Calculated properties

[PBEsol] α-cristobalite SiO2(101) surface with 4.9 single silanol groups per nm², band of the torsion of OH bonded to Si (2 modes per cell) at the reacting site before the step Hf-O-H* + SiCl4 → Hf-O-SiCl3* + HCl (earlier: HfCl4 binds at O-H and loses Cl as HCl, then H2O replaces the grafted group's Cl with OH, releasing HCl (three times)), 1.6 nm² cell (remark: such values missed their lab check in r2SCAN+rVV10): harmonic wavenumber (intensity-weighted mean) = 869 cm-1
[PBEsol] bare silicon (001) surface with a 2×1 reconstruction, band of the symmetric Ge-Si stretch of SiH2 bonded to two Ge (one mode per cell) at the reacting site after the step SiH2(g) → SiH2* (at neighbouring atoms of two dimers in one row (bare Ge and bare Ge)), 2.4 nm² cell (remark: the product may have lower forms; less sure, as it couples to atoms that were held): harmonic wavenumber = 306 cm-1
[rev-vdW-DF2] NH2/NH-terminated β-Si3N4(0001) (6.0 NH2 nm⁻², 6.0 NH nm⁻²), band of the bend of CH bonded to two C and Hf (mixed with the C-C stretch of CH bonded to two C and Hf; the highest in wavenumber of 5 such; one mode per cell) at the reacting site after the step N-H* + Hf(MeCp)2Me(OMe) → N-Hf(MeCp)2(OMe)* + CH4, 1.5 nm² cell (remark: such values missed their lab check in r2SCAN+rVV10; the product may have lower forms): harmonic wavenumber = 1497 cm-1
[r2SCAN] corundum (Al2O3), oxygen vacancy defect neighboring a nitrogen-for-oxygen substitution (Vac_O–N_O), charge -1, C1 symmetry, local vibrational mode: the only one (remark: its lab check passed, but had no case like this): harmonic wavenumber = 933 cm-1, harmonic wavenumber (¹⁵N in place of ¹⁴N at the defect's N) = 910 cm-1
[PBEsol] H-capped, bilayer-stepped (0001) surface of the 4H polytype of SiC, band of the C-H stretch of CH bonded to three Si (2 modes per cell) at the reacting site before the step H* + H* → H2(g) (at two neighbouring atoms of a step's edge (C-H and C-H); with very narrow terraces), 2.6 nm² cell: harmonic wavenumber (intensity-weighted mean) = 2947 cm-1
[r2SCAN+rVV10] AlN(10-10), with one NH2 on each top Al and one H on each top N, band of the symmetric C-H stretch of CH3 bonded to N (5 modes per cell) at the reacting site after the step N-H* + Hf(NMe2)4 → N-Hf(NMe2)3* + HNMe2, 0.9 nm² cell (remark: noisy force constants; the product may have lower forms): harmonic wavenumber (intensity-weighted mean) = 2907 cm-1, anharmonic wavenumber (Morse estimate) = 2774 cm-1, harmonic wavenumber with D in place of H = 2091 cm-1
[r2SCAN+rVV10] hydroxylated monoclinic HfO2(-111), with 2.3 terminal OH and 2.3 bridging OH per nm², band of the O-H stretch of hydrogen-bonded OH bonded to two Hf (the lower in wavenumber of 2 such; one mode per cell) at the reacting site after the step O-H* + HfI4 → O-HfI3* + HI, 1.3 nm² cell (remark: such values missed their lab check in r2SCAN+rVV10; the product may have lower forms): harmonic wavenumber = 2973 cm-1, harmonic wavenumber with D in place of H = 2170 cm-1
[ωB97X-D3(BJ)] gaseous GaBr3⁻, doublet, anion of: gallium tribromide: harmonic wavenumber (mode 1 of 6 in ascending order) = 69 cm-1, harmonic wavenumber (mode 2 of 6 in ascending order) = 69 cm-1, harmonic wavenumber (mode 3 of 6 in ascending order) = 100 cm-1, harmonic wavenumber (mode 4 of 6 in ascending order) = 224 cm-1, harmonic wavenumber (mode 5 of 6 in ascending order) = 256 cm-1, harmonic wavenumber (mode 6 of 6 in ascending order) = 257 cm-1